{"compound": "orthorhombic AuPd6Cr2", "space_group": "Fmmm, #69", "method": "r2SCAN meta-GGA", "elastic constant C44 [GPa]": 82.6, "elastic constant C55 [GPa]": 75.8, "elastic constant C66 [GPa]": 88.8}
{"compound": "orthorhombic FeZnMg14O16", "space_group": "Pmmm, #47", "method": "r²SCAN+U", "elastic constant C11 [GPa]": 311, "elastic constant C12 [GPa]": 102, "elastic constant C13 [GPa]": 103, "elastic constant C22 [GPa]": 302, "elastic constant C23 [GPa]": 99.0, "elastic constant C33 [GPa]": 300}
{"compound": "triclinic Mn2KO4", "space_group": "P-1, #2", "method": "r²SCAN+U", "elastic constant C44 [GPa]": 20.5, "elastic constant C55 [GPa]": 24.6, "elastic constant C66 [GPa]": 84.2, "elastic constant C14 [GPa]": 3.0, "elastic constant C15 [GPa]": 3.8, "elastic constant C16 [GPa]": 13.0}
{"compound": "tetragonal Mg4P2O", "space_group": "I4/mmm, #139", "method": "r2SCAN meta-GGA", "elastic constant C11 [GPa]": 186, "elastic constant C12 [GPa]": 28.1, "elastic constant C13 [GPa]": 55.2, "elastic constant C33 [GPa]": 168, "elastic constant C44 [GPa]": 60.9, "elastic constant C66 [GPa]": 57.3}